Calculations on monoclinic Nb3Ge5 in #5 with r2SCAN yield a volume of 16.3 Å³ per atom.